Relaxed structures from a DFT study of CH3C(CH2)NC(CH2)NCH(CH2)CH2 adsorbed on Ni/Si-terminated NiSi(010) (axes b < a < c)

They can include metastable forms and reference structures, such as a clean host or a free molecule. Learned potentials proposed many of the starting structures, and made any amorphous part.

A slab (C8H12N2Ni60Si60), relaxed in rev-vdW-DF2 with the first 48 atoms held:
142
Lattice="15.2252 0 0 -4.7476 11.3801 0 0 0 25" pbc="T T F"
Ni 6.304 1.151 6
Ni 13.917 1.151 6
Ni 0.941 2.584 6
Ni 8.554 2.584 6
Si 3.21 2.788 6
Si 10.822 2.788 6
Si -1.292 3.429 6
Si 6.32 3.429 6
Ni 2.184 4.944 6
Ni 9.797 4.944 6
Ni 4.434 6.378 6
Ni 12.046 6.378 6
Si -0.91 6.582 6
Si 6.702 6.582 6
Si 2.2 7.222 6
Si 9.813 7.222 6
Ni -1.936 8.738 6
Ni 5.677 8.738 6
Ni 0.314 10.171 6
Ni 7.926 10.171 6
Si 2.582 10.375 6
Si 10.195 10.375 6
Si -1.92 11.015 6
Si 5.693 11.015 6
Si 4.785 0.365 7.682
Si 12.397 0.365 7.682
Si 0.283 1.005 7.682
Si 7.895 1.005 7.682
Ni 2.552 1.209 7.682
Ni 10.164 1.209 7.682
Ni 4.801 2.643 7.682
Ni 12.414 2.643 7.682
Si 0.665 4.158 7.682
Si 8.277 4.158 7.682
Si 3.775 4.798 7.682
Si 11.388 4.798 7.682
Ni -1.569 5.003 7.682
Ni 6.044 5.003 7.682
Ni 0.681 6.436 7.682
Ni 8.294 6.436 7.682
Si 4.157 7.952 7.682
Si 11.77 7.952 7.682
Si -0.345 8.592 7.682
Si 7.268 8.592 7.682
Ni 1.924 8.796 7.682
Ni 9.537 8.796 7.682
Ni -3.439 10.229 7.682
Ni 4.174 10.229 7.682
Si 10.745 2.875 9.259
Si -1.222 3.368 9.281
Ni 4.477 6.329 9.348
Si -0.983 6.639 9.271
Si 2.266 7.128 9.264
Si 2.498 10.437 9.263
Si 5.776 10.949 9.254
Ni 13.961 1.097 9.4
Ni 6.256 1.179 9.364
Ni 0.963 2.538 9.367
Ni 8.494 2.627 9.391
Si 3.231 2.749 9.371
Si 6.286 3.465 9.388
Ni 2.211 4.866 9.421
Ni 9.743 4.991 9.371
Ni 11.991 6.413 9.371
Si 6.744 6.532 9.402
Si 9.775 7.279 9.432
Ni 5.715 8.68 9.351
Ni -1.991 8.763 9.357
Ni 7.969 10.123 9.374
Ni 0.241 10.187 9.393
Si 10.235 10.331 9.407
Si -1.958 11.037 9.379
Ni 10.186 1.217 10.797
Ni 12.384 2.675 10.815
Ni -1.572 4.994 10.841
Ni 0.651 6.421 10.826
Ni 1.92 8.758 10.772
Ni 4.183 10.237 10.77
Si 12.338 0.401 10.945
Si 7.955 0.932 10.928
Si 4.108 7.978 10.944
Si 0.585 4.123 11.037
Si 11.398 4.777 10.979
Si -0.365 8.52 11.003
Si 4.796 0.382 11.129
Ni 2.576 1.185 11.111
Ni 4.789 2.657 11.101
Si 3.83 4.86 11.123
Si 7.273 8.629 11.123
Si 0.3 1.05 11.191
Si 8.282 4.153 11.165
Ni 6.083 4.958 11.179
Ni 8.256 6.449 11.171
Si 11.864 7.984 11.166
Ni 9.584 8.787 11.229
Ni -3.448 10.276 11.156
Ni 6.483 0.865 12.546
Ni 13.707 1.26 12.502
Ni 8.651 2.386 12.525
Ni 2.045 5.087 12.47
Ni 5.47 8.914 12.532
Ni 0.508 10.01 12.465
Si 10.948 2.718 12.639
Si 2.982 2.989 12.553
Si -1.427 3.551 12.633
Ni 9.89 4.78 12.611
Ni 12.169 6.211 12.572
Si -0.781 6.546 12.614
Ni 4.268 6.514 12.602
Si 2.128 7.395 12.619
Si 2.825 10.174 12.645
Ni 7.762 10.286 12.561
Si 6.414 3.125 12.737
Si 6.48 6.797 12.663
Si 10.004 7.026 12.665
Si -1.681 10.824 12.717
Si 5.645 11.22 12.655
Ni 0.732 2.669 12.796
Ni -1.822 8.605 12.789
Si 10.042 10.54 12.787
N 3.453 2.294 14.184
N 2.482 0.115 14.291
H 4.973 4.423 14.274
C 2.326 1.442 14.531
C 5.51 3.481 14.495
C 10.661 10.375 14.598
C -2.352 9.122 14.674
C 1.18 2.13 14.923
C 4.572 2.426 14.878
H -2.972 8.274 14.999
H 10.278 9.402 14.954
C -3.069 10.44 14.969
H 0.3 1.577 15.24
H -1.391 9.086 15.212
H 10.084 11.131 15.154
H 1.3 3.134 15.335
H 6.279 3.647 15.26
H 5.639 0.753 15.609
C 4.907 1.49 15.991
H -3.011 10.663 16.055
H 4.034 0.935 16.353
H 5.386 2.027 16.82

A slab (C8H12N2Ni60Si60), relaxed in rev-vdW-DF2 with the first 48 atoms held:
142
Lattice="15.2252 0 0 -4.7476 11.3801 0 0 0 25" pbc="T T F"
Ni 6.304 1.151 6
Ni 13.917 1.151 6
Ni 0.941 2.584 6
Ni 8.554 2.584 6
Si 3.21 2.788 6
Si 10.822 2.788 6
Si -1.292 3.429 6
Si 6.32 3.429 6
Ni 2.184 4.944 6
Ni 9.797 4.944 6
Ni 4.434 6.378 6
Ni 12.046 6.378 6
Si -0.91 6.582 6
Si 6.702 6.582 6
Si 2.2 7.222 6
Si 9.813 7.222 6
Ni -1.936 8.738 6
Ni 5.677 8.738 6
Ni 0.314 10.171 6
Ni 7.926 10.171 6
Si 2.582 10.375 6
Si 10.195 10.375 6
Si -1.92 11.015 6
Si 5.693 11.015 6
Si 4.785 0.365 7.682
Si 12.397 0.365 7.682
Si 0.283 1.005 7.682
Si 7.895 1.005 7.682
Ni 2.552 1.209 7.682
Ni 10.164 1.209 7.682
Ni 4.801 2.643 7.682
Ni 12.414 2.643 7.682
Si 0.665 4.158 7.682
Si 8.277 4.158 7.682
Si 3.775 4.798 7.682
Si 11.388 4.798 7.682
Ni -1.569 5.003 7.682
Ni 6.044 5.003 7.682
Ni 0.681 6.436 7.682
Ni 8.294 6.436 7.682
Si 4.157 7.952 7.682
Si 11.77 7.952 7.682
Si -0.345 8.592 7.682
Si 7.268 8.592 7.682
Ni 1.924 8.796 7.682
Ni 9.537 8.796 7.682
Ni -3.439 10.229 7.682
Ni 4.174 10.229 7.682
Si 3.166 2.851 9.297
Si 6.368 3.41 9.329
Si 6.644 6.611 9.293
Si 9.86 7.174 9.283
Ni 5.643 8.752 9.348
Si 10.12 10.416 9.277
Si -1.862 10.949 9.272
Ni 6.342 1.119 9.399
Ni 13.867 1.179 9.37
Ni 0.889 2.61 9.371
Ni 8.579 2.557 9.373
Si 10.867 2.752 9.418
Si -1.353 3.458 9.399
Ni 9.822 4.897 9.351
Ni 2.159 4.957 9.396
Ni 12.059 6.338 9.38
Ni 4.398 6.391 9.386
Si -0.905 6.545 9.366
Si 2.171 7.23 9.368
Ni -1.917 8.685 9.389
Ni 0.344 10.133 9.359
Ni 7.867 10.184 9.368
Si 2.61 10.358 9.374
Si 5.662 11.033 9.382
Ni 2.549 1.199 10.817
Ni 8.293 6.436 10.838
Ni -3.464 10.245 10.845
Ni 4.81 2.657 10.896
Ni 9.516 8.789 10.873
Si 4.719 0.394 10.957
Si 0.29 0.946 10.959
Si 8.278 4.17 11.007
Si 3.85 4.785 11.041
Ni 6.076 5.021 11.003
Si 11.682 7.987 10.965
Si 7.247 8.55 11.019
Si 12.437 0.382 11.103
Si 7.925 0.967 11.13
Ni 10.199 1.18 11.132
Si 0.62 4.148 11.092
Si 11.383 4.818 11.11
Ni 0.635 6.431 11.085
Si 4.185 7.988 11.077
Si -0.307 8.581 11.098
Ni 1.96 8.772 11.095
Ni 4.168 10.236 11.11
Ni 12.4 2.684 11.223
Ni -1.556 4.988 11.164
Ni 6.183 1.138 12.508
Ni 1.028 2.424 12.491
Ni 2.246 4.722 12.516
Ni -2.074 8.84 12.464
Ni 0.144 10.243 12.531
Ni 14.011 1.035 12.594
Ni 8.463 2.604 12.587
Si 6.331 3.405 12.637
Ni 9.675 5.035 12.579
Ni 11.864 6.484 12.569
Si 2.279 6.97 12.57
Ni 8.038 10.046 12.555
Si 5.89 10.849 12.646
Si -1.988 11.146 12.636
Si 3.299 2.668 12.653
Si 10.671 2.934 12.725
Ni 4.521 6.418 12.656
Si 6.913 6.563 12.662
Si -1.113 6.748 12.677
Si 9.715 7.344 12.668
Ni 5.747 8.587 12.723
Si 10.32 10.362 12.659
Si -1.106 3.317 12.794
Si 2.425 10.385 12.756
N 1.938 7.481 14.229
N -0.191 6.378 14.276
C 4.38 7.668 14.329
H 12.889 4.742 14.411
C -1.355 4.249 14.531
C 2.919 9.811 14.526
H 5.201 8.36 14.647
C 0.701 7.4 14.828
C 3.038 8.287 14.794
H 3.862 10.296 14.832
C -0.3 5.207 14.887
H 4.585 6.743 14.905
H 2.133 10.235 15.174
H -1.418 3.46 15.295
H 1.099 3.797 15.587
C 0.691 4.771 15.916
C 0.227 8.139 15.855
H 2.986 8.154 15.895
H 1.514 5.479 16.053
H -0.757 7.926 16.265
H 0.796 8.963 16.278
H 0.189 4.598 16.881

A slab (C8H12N2Ni60Si60), relaxed in rev-vdW-DF2 with the first 48 atoms held:
142
Lattice="15.2252 0 0 -4.7476 11.3801 0 0 0 25" pbc="T T F"
Ni 6.304 1.151 6
Ni 13.917 1.151 6
Ni 0.941 2.584 6
Ni 8.554 2.584 6
Si 3.21 2.788 6
Si 10.822 2.788 6
Si -1.292 3.429 6
Si 6.32 3.429 6
Ni 2.184 4.944 6
Ni 9.797 4.944 6
Ni 4.434 6.378 6
Ni 12.046 6.378 6
Si -0.91 6.582 6
Si 6.702 6.582 6
Si 2.2 7.222 6
Si 9.813 7.222 6
Ni -1.936 8.738 6
Ni 5.677 8.738 6
Ni 0.314 10.171 6
Ni 7.926 10.171 6
Si 2.582 10.375 6
Si 10.195 10.375 6
Si -1.92 11.015 6
Si 5.693 11.015 6
Si 4.785 0.365 7.682
Si 12.397 0.365 7.682
Si 0.283 1.005 7.682
Si 7.895 1.005 7.682
Ni 2.552 1.209 7.682
Ni 10.164 1.209 7.682
Ni 4.801 2.643 7.682
Ni 12.414 2.643 7.682
Si 0.665 4.158 7.682
Si 8.277 4.158 7.682
Si 3.775 4.798 7.682
Si 11.388 4.798 7.682
Ni -1.569 5.003 7.682
Ni 6.044 5.003 7.682
Ni 0.681 6.436 7.682
Ni 8.294 6.436 7.682
Si 4.157 7.952 7.682
Si 11.77 7.952 7.682
Si -0.345 8.592 7.682
Si 7.268 8.592 7.682
Ni 1.924 8.796 7.682
Ni 9.537 8.796 7.682
Ni -3.439 10.229 7.682
Ni 4.174 10.229 7.682
Ni 0.972 2.539 9.346
Si 10.794 2.793 9.316
Si -1.237 3.327 9.252
Si -0.977 6.673 9.251
Si 2.264 7.159 9.263
Si 2.494 10.447 9.278
Si 5.761 10.978 9.296
Ni 13.934 1.075 9.401
Ni 6.25 1.192 9.386
Ni 8.518 2.608 9.367
Si 3.244 2.758 9.386
Si 6.278 3.482 9.435
Ni 2.21 4.89 9.366
Ni 9.767 4.943 9.374
Ni 4.476 6.34 9.375
Ni 11.994 6.397 9.37
Si 6.745 6.534 9.406
Si 9.797 7.215 9.354
Ni 5.705 8.699 9.367
Ni -1.991 8.763 9.361
Ni 7.95 10.147 9.387
Ni 0.233 10.195 9.413
Si 10.222 10.348 9.364
Si -1.958 11.034 9.372
Ni -1.547 4.991 10.718
Ni 0.666 6.445 10.797
Ni 1.888 8.781 10.823
Ni 4.142 10.264 10.826
Ni 10.189 1.185 10.907
Ni 12.447 2.589 10.938
Si 11.441 4.696 10.945
Si 4.065 7.988 10.938
Si 7.921 0.986 10.989
Si 0.605 4.162 10.98
Si -0.402 8.515 11.046
Ni 9.601 8.771 11.037
Si 0.323 1.074 11.099
Ni 2.567 1.186 11.097
Si 8.295 4.186 11.106
Si 3.793 4.87 11.111
Ni 8.321 6.487 11.146
Si 11.856 7.962 11.144
Si 7.284 8.592 11.075
Ni -3.473 10.266 11.117
Si 12.4 0.312 11.154
Si 4.76 0.368 11.164
Ni 4.754 2.665 11.163
Ni 6.094 5.014 11.242
Ni 8.645 2.482 12.545
Ni 1.993 5.117 12.524
Ni 12.233 6.122 12.494
Ni 5.453 8.832 12.459
Ni 0.388 10.009 12.522
Ni 6.383 1.018 12.588
Si 2.961 3.029 12.581
Si -1.438 3.738 12.636
Ni 9.918 4.784 12.559
Si -0.704 6.451 12.63
Ni 4.321 6.498 12.574
Si 2.666 10.31 12.606
Si 9.893 10.565 12.569
Si 5.664 11.062 12.627
Ni 13.946 1.351 12.664
Ni 0.731 2.746 12.733
Si 10.923 2.736 12.676
Si 6.484 3.267 12.705
Si 10.079 7.012 12.675
Si 2.191 7.408 12.665
Si 6.616 6.842 12.77
Ni -1.89 8.479 12.811
Ni 7.75 9.983 12.781
Si -1.807 10.8 12.763
N 9.841 8.147 14.067
N 10.65 10.302 14.17
C 0.048 1.343 14.319
C 8.428 8.604 14.274
C 2.386 0.172 14.438
C 7.556 7.324 14.381
C 10.914 8.984 14.385
H 2.712 1.223 14.505
C 0.866 0.09 14.734
H 0.61 2.253 14.656
C -3.025 8.457 14.675
H 8.152 6.483 14.786
H 14.341 1.394 14.916
H -3.023 7.431 15.052
H 6.75 7.528 15.105
H -2.346 9.118 15.219
H -1.803 11.018 15.224
H 8.746 10.392 15.545
C 8.263 9.408 15.567
H 0.76 -0.001 15.834
H 7.192 9.561 15.756
H 8.684 8.84 16.421
